We ran PBEsol on Cu substitution for Ni at the Σ11 (113)[1-10] symmetric tilt GB in fluorite NiSi2 (one solute atom per 0.72 nm²) (remark: not checked against measurements) and found that its effect of solute on work of separation, per solute atom, Rice-Wang (positive = cohesion-enhancing, negative = embrittling), ground-state solute site on either fracture surface is -0.67 eV.
We ran one-shot HSE06 on r2SCAN+rVV10 orbitals and geometries on a free-standing (111) film of 6 cation layers cut from polar orthorhombic (Pca21) ZrO2 (polar axis c, bare) (remark: not checked against measurements; includes the effect of the field from its faces' net charge) and found that its surface excess energy per unit area relative to the parent crystal, averaged over both sides is 1.270 J/m^2 and its ΔE vs. bulk monoclinic (P21/c) is 364.7 meV per cation.
We ran PBEsol on the band of the rock of CH3 bonded to C (mixed with the C-C stretch of CH2 bonded to C and Si; skeletal bend at Si bonded to C, two Cl and O; the lower in wavenumber of 2 such; one mode per cell) at the reacting site after the step O-H* + Si(nPr)Cl3 → O-Si(nPr)Cl2* + HCl on α-cristobalite SiO2(101) with a single-silanol density of 4.9 nm⁻² (1.6 nm² cell) (remark: not checked against measurements; the product may have lower forms; rough, from few k-points) and found that its in-plane IR intensity per cell (x + y) is 2.9 km/mol.
When the band of the bend of OH bonded to two Hf (mixed with the Hf-O stretch of OH bonded to two Hf; the 4th highest in wavenumber of 5 such; one mode per cell) at the reacting site after the step (O)2HfCl2* + H2O → (O)2HfCl(OH)* + HCl (earlier: HfCl4 binds at O-H and loses Cl as HCl, then the grafted group loses Cl as HCl to another O-H) on hydroxylated monoclinic HfO2(-111) slab carrying 2.3 bridging and 2.3 terminal OH groups per square nanometer (1.3 nm² cell) is calculated with r2SCAN+rVV10 (remark: such values missed their lab check in r2SCAN+rVV10; the product may have lower forms; less sure, as it couples to atoms that were held), the vibrational frequency in the harmonic approximation is 624 cm-1.
We ran HSE06 on Ge on Si's site next to Zn on Si's site in diamond cubic Si in Fd-3m (charge 0, spin 1, about Cs symmetry, nucleus: Si with 4 Si at 2.36 Å, 3.83 Å from the atom with the most spin, mean of 2 alike) (remark: the ground state is unsure; the isotropic part lacks core polarization) and found that its weakest principal silicon-29 hyperfine coupling is -3.87 MHz, its intermediate-magnitude principal value of the ²⁹Si hyperfine tensor is -4.03 MHz and its ²⁹Si principal hyperfine coupling constant of largest magnitude is -11.3 MHz.
When the surface reaction SiClI3* → SiClI2* + I* on the Ni-terminated δ-Ni2Si(100) surface (axes b < a < c) is calculated with harmonic transition-state theory on optB88-vdW//rev-vdW-DF2 (remark: the same calculation in rev-vdW-DF2 missed its lab check on barriers; a bond is so stretched that an adsorbate may be little more than its pieces; the saddle has no imaginary mode on a rigid slab; the barrier may be too low, as DFT didn't follow the whole path; the saddle is mainly another motion than the bond's breaking), the log10(k_rev/s⁻¹) at 300 °C, per site at unit coverages is -5.6.
We ran PBE0-D3(BJ)//ωB97X-D3(BJ) on the gas-phase dissociative electron attachment e⁻ + ReO(OMe) → ReO⁻ + OCH3 (remark: not checked against measurements) and found that its 0 K thermochemical threshold energy is 2.99 eV.
We ran r2SCAN on a nearest-neighbor N_As–V_As pair in gallium arsenide (charge -1, atom: N with 4 Ga at 2.04 to 2.11 Å, part of the defect) and found that its N Bader charge q (ground state) is -1.35 e.
We ran HSE06 on H at an interstitial site in a-InGaZnO4 (Fermi level at the conduction band minimum, against ½H2) (remark: a learned potential made the glass; not checked against measurements; some of its traps are shallow in r2SCAN, and may ionise in a larger cell) and found that its site-to-site standard deviation of the formation energy in charge state -1 is 0.37 eV.
When a Ga atom (bonded to 5 O; 3.87 Å from the defect) at an O vacancy (charge 0; the missing O was bonded to 3 Ga; nearest metals Ga at 1.7 Å, Ga at 1.9 Å, Ga at 3.1 Å, Ga at 3.2 Å and Ga at 3.7 Å) in amorphous Ga2O3 is calculated with LAK on r2SCAN geometries (remark: such values missed their lab check; a learned potential made the glass; includes a lasting rearrangement of the glass), the NQCC C_Q for Ga-71 is -20.5 MHz.
When the band of the antisymmetric deformation of CH3 bonded to Si (6 modes per cell) at the reacting site after the step O-H* + SiMe3(NMe2) → O-SiMe3* + HNMe2 on (0001)-oriented SiC (4H polytype) with one OH bonded to each uppermost silicon atom (1.0 nm² cell) is calculated with PBEsol (remark: an idealized termination; the product may have lower forms), the intensity-weighted centroid of the harmonic frequencies is 1392 cm-1.
We ran r2SCAN+rVV10 on SiMe3(NHSiMe3) adsorbed on bare Ir(111) (coverage 0.98 per nm², reacted: split into Si2C4H13N (on Ir) and 2 × CH3 (on Ir), 2 Si-C bonds opened) (remark: this method missed its lab check; other products may be lower) and found that its adsorption energy of the reacted state relative to the gas-phase molecule (negative if exothermic) is -1.61 eV.
When the gas-phase ion-pair formation e⁻ + InCl2(OSiH3) → InCl2⁻ + SiH3O⁺ (rearranged) + e⁻ is calculated with ωB97M-V//ωB97X-D3(BJ) (remark: not checked against measurements), the 0 K thermochemical threshold energy is 6.48 eV.
When the loss of one Cl atom from adsorbed SiCl2CH3 to the W(110) surface, leaving SiClCH3* and Cl* is calculated with rev-vdW-DF2 (remark: further bonds break past the saddle), the silicon-chlorine distance in the activated complex (bond being broken) is 2.62 Å, the magnitude of the TS imaginary frequency with the slab atoms held fixed is 95 cm-1, the net charge on the adsorbate at the saddle point (Bader partitioning) is -0.60 e and the ZPVE correction to the forward barrier height is -0.02 eV.
When an isolated neutral Li–Bi atom pair (lowest electronic state found, relative to the separate atoms) is calculated with scalar-relativistic LDA (remark: not checked against measurements), the interaction energy at a separation of 0.125 Å is 10159.7 eV, the interaction energy at a separation of 0.15 Å is 7206.5 eV, the interaction energy at a separation of 0.2 Å is 4021.4 eV, the interaction energy at a separation of 0.25 Å is 2501.9 eV, the interaction energy at a separation of 0.3 Å is 1662.7 eV and the interaction energy at a separation of 0.35 Å is 1144.9 eV.
We ran ωB97M-V//ωB97X-D3(BJ) on gaseous MoBr2(CO)3 (name: dibromotricarbonylmolybdenum) (remark: a ground state's spin is unsure) and found that its Mo 4d weight in the hole orbital created by vertical ionization is 52 %, its Br 4p weight in the hole orbital created by vertical ionization is 28 %, its O 2p weight in the hole orbital created by vertical ionization is 11 %, its C 2p weight in the hole orbital created by vertical ionization is 6 % and its r.m.s. radius of the orbital that loses an electron on vertical ionisation is 2.0 Å.
We ran r2SCAN on the antipolar Pbca phase of ZrO2 with Sm substituted on 18.8% of the cation sites and 4.69% of the O sites vacant for charge compensation (stress-free, one quasi-random Zr26Sm6O61 cell) (remark: not checked against measurements; the polar phase is strongly distorted; a more distorted form of the stress-free antipolar phase is lower) and found that its relative energy with respect to the ferroelectric Pca2_1 phase is 1.4 meV per formula unit.
We ran r2SCAN+rVV10 on β-Si3N4(10-10) with 9.1 × 10¹⁴ Cl atoms/cm² adsorbed on the previously clean surface (1.32 nm² cell) (remark: a rebuilt layer, which a real surface needn't reach; from a provisional projection) and found that its pre-modification mean ICOHP of the back bonds to N that survive, at surface Si that becomes bonded to 1 added Cl is -9.27 eV and its ICOHP_avg,after of retained Si–N back bonds for surface Si coordinated by 1 added Cl is -7.99 eV.
When dissociation of adsorbed SiI into I* and Si* on Mo(110) at a Si precoverage of 16.9 nm⁻² (1.12 nm² cell) is calculated with rev-vdW-DF2 (remark: this method missed its lab check on clean surfaces' barriers; the surface itself rearranges; the barrier may be too high, as the path starts above the reactants' lowest state; the saddle has no imaginary mode on a rigid slab), the Ea from the adsorbed reactant is 0.41 eV.
We ran r2SCAN-D4//rev-vdW-DF2 on WF6(s) (molecular crystal, space group Pnma, 4 formula units per primitive cell) (remark: the same calculation in rev-vdW-DF2 missed its lab check on differences between like compounds; the volume may be wrong, to judge by measurements) and found that its sublimation energy at 0 K without ZPE is 43.9 kJ mol⁻¹, its latent heat of sublimation at 298 K is 38.9 kJ mol⁻¹ and its DFT-D4 dispersion term in the electronic sublimation energy is 21.4 kJ mol⁻¹.
We ran HSE06//r2SCAN+rVV10 on AlN(10-10), with one F on each top Al and one H on each top N, after adsorbing 1.1 HF per nm² (0.93 nm² cell) and found that its energy of the highest occupied electronic state in the slab's upper half, with the vacuum level at zero is -9.20 eV and its lowest empty level of the top half of the slab, measured from vacuum is -3.16 eV.
When the seventh transition state in the aqueous cleavage of the Si-N bond of Si(NH2)F2-NHSiH3 (a cluster model of silicon nitride) by water (helped by H3PO4) (3 further explicit waters, etchant at 1 mol/L, associative path; at this point: H transfer) is calculated with ωB97M-V/SMD//B3LYP-D4, the Wiberg bond order between the central Si and the leaving N is 0.45, the intrinsic atomic orbital (IAO) charge on the Si center is 1.88 e and the IAO charge q(N) of the leaving atom is -0.92 e.
When the gas-phase dissociative electron attachment e⁻ + B(vinyl)3 → B(vinyl)2⁻ + C2H3 is calculated with B2GP-PLYP-D3(BJ)//ωB97X-D3(BJ) (remark: not checked against measurements), the 0 K thermochemical threshold energy is 4.13 eV.
We ran HSE06 on (O2)_i in a-InZnO (In:Zn = 1:2) (at a site beside a void where it rests at charge 0 as a triplet O2 molecule, with O bonded to no metal, and O bonded to Zn at 2.34 Å, Zn at 2.44 Å) (remark: a learned potential made the glass; not checked against measurements, and a related check on crystals missed; one site in one model) and found that its double acceptor level (-1/-2) below Ec is 0.24 eV.
When wurtzite AlN co-doped with Zn (8.33% of cation sites) and Hf (8.33% of cation sites) (stress-free, one quasi-random Al40Zn4Hf4N48 cell, single domain) is calculated with r2SCAN (remark: not checked against measurements), the piezoelectric constant e33 is 1.69 C/m2, the piezoelectric constant e31 is -0.64 C/m2, the piezoelectric constant e15 is -0.29 C/m2 and the e31,f is -1.23 C/m2.
When adsorbed cyclo[CCCHCHCHCH] on C54-phase TiSi2(111) (Si termination) is calculated with RPBE//rev-vdW-DF2 (remark: the same calculation in rev-vdW-DF2 missed its lab check), the formation energy (reference species: CH4(g), H2(g)) is 7.88 eV.
We ran PBEsol on Sr- and O-deficient SrTiO3 perovskite (1 V_Sr and 1 V_O in 4 formula units) (lowest arrangement found, stress-free, space group P1, pseudocubic axes a ≤ b ≤ c) (remark: not checked against measurements; functionals disagree on whether it's polar; the cell is polar, so this may be a frozen ferroelectric's response; omits the quantum motion that keeps real SrTiO3 non-polar; includes local shifts around the defects) and found that its polarization P from ionic displacements and formal charges is 25.2 μC cm⁻².
We ran r2SCAN on r2SCAN+rVV10 geometries on C_N at the 180° domain wall parallel to (21-30) in hexagonal wurtzite AlN (an IDB* with a kink every 2½ cells, whose step moves those kinks, at +2% biaxial strain across the polar axis, charge -1, one defect per 82 Å² of wall) (remark: not checked against measurements; uncorrected for its images' field, which can attract the wall) and found that its energy barrier for the domain wall to step through the defect in the easier direction is 0.688 eV, its activation energy for the domain wall to step through the defect (harder direction) is 0.690 eV, its Ea for domain-wall motion past the defect (overall, easy direction) is 0.868 eV and its overall energy barrier for the domain wall to pass the defect, harder direction is 0.882 eV.
We ran ωB97M-V/SMD//B3LYP-D4 on the aqueous reaction NH3 + Si(OH)3(OSiF(OH)2) → SiF(OH)2(NH2) + Si(OH)4 (undissociated molecules at 1 mol/L in pure water, no explicit solvent) (remark: checked against only a few measurements) and found that its ΔG of reaction (25 °C) is 42.1 kJ mol⁻¹ and its ΔrE (electronic) is 49.7 kJ mol⁻¹.
When the gas-phase reaction InMe2(iPr-amd) → InMe2 + iPr-amd (iPr-amd: N,N'-diisopropylacetamidinato) is calculated with a collision-limit estimate on r2SCAN-D4//PBE0-D3(BJ) (remark: not checked against measurements), the log10 of an upper bound on the high-pressure rate constant in s⁻¹ at 200 °C is -17.1, the log10 of an upper bound on the high-pressure rate constant in s⁻¹ at 300 °C is -10.5 and the log10 of an upper bound on the high-pressure rate constant in s⁻¹ at 400 °C is -5.8.
We ran r2SCAN on r2SCAN+rVV10 geometries on one He atom in a-SiC:H (42 at.% H, Si40C44H60) (at one cell's bottleneck, in a ring of 9 Si and 9 C atoms, centred 1.66 Å from the nearest atom of the undisturbed glass, closest contact He to H 1.94 Å) (remark: not checked against measurements; the glass is a bond-switching model) and found that its permeation barrier (highest point on the lowest-barrier path through the glass, relative to the free gas) is 0.62 eV and its migration barrier from the lowest-energy site to the highest saddle point on the most favorable path through the glass is 0.62 eV.
We ran one-shot HSE06 on r2SCAN+rVV10 orbitals and geometries on a free-standing (101) film of 5 cation layers cut from tetragonal (P42/nmc) Hf0.5Zr0.5O2 (indexed on a 3.6 × 3.6 × 5.2 Å cell, Hf and Zr in alternate planes, in-plane lattice relaxed, with areas as cut, bare) (remark: this method missed its lab check; the k-mesh can miss a band edge) and found that its bulk-referenced IP of the surface with the higher vacuum energy is 8.54 eV and its depth of the bulk valence band maximum below the lower of the two surface vacuum levels is 8.41 eV.